DFT results

DD-r2SCAN predicts that a silicon substitutional on hafnium paired with a tungsten substitutional on hafnium in monoclinic hafnium dioxide in P2_1/c (net spin 1 μB at charge -1 and 2 μB at charge -2, in a metastable form at charge -2) (remark: may be a broken-symmetry spin state; such values missed their lab check) has a vertical excitation energy from the defect level to the CBM, initial charge state -2 of 2.14 eV.

r2SCAN+rVV10 predicts that the reaction SiH2Br2(g) → SiH2Br* + Br* (dissociative adsorption) at two bonded surface atoms (bare Ge and bare Ge) on Ge(110) surface with its remaining dangling bonds terminated by H (1.36 nm² cell) (remark: not checked against measurements) has an energy of adsorption before reaction, with negative values for bound states of -0.44 eV and a reaction energy relative to the separated reactants of -1.84 eV.

ωB97X-D3(BJ) gives gas-phase CH3OH activation by IrH(CO)3 through oxidative addition to yield IrH2(CH3O)(CO)3 an Ir Hirshfeld charge (first reactant) of -0.10 e, a length of the reacting O–H bond in the second reactant of 0.96 Å, a Mayer bond order of the reacting O-H bond in the second reactant of 0.98 and a q(O) (Hirshfeld, second reactant) of -0.26 e.

RPBE//r2SCAN+rVV10 predicts that the etch step (*N)2(*NH)SiCl + H2O(g) → (*N)2(*NH)Si(OH) + HCl(g) (H2O replacing Cl) on β-phase Si3N4 (0001) surface functionalized with NH2 at 6.0 groups/nm² and NH at 6.0 groups/nm² (1.50 nm² cell) (remark: not checked against measurements) has an energy change on adsorption of the intact reactant (negative if bound) of -0.13 eV, a relative energy of the separated products (separated reactants = 0) of -0.01 eV, an energy of reaction for the most favourable site examined, with reactants and products at infinite separation of -0.30 eV and a ΔE (separated reactants → adsorbed products) of 0.18 eV.